Calculated properties

## PbHf3O8 (P2)
r²SCAN results
O 2p orbital occupancy per atom: 4.9
band center ε_2p − E$_{VBM}$ of occupied O states: -1.87 eV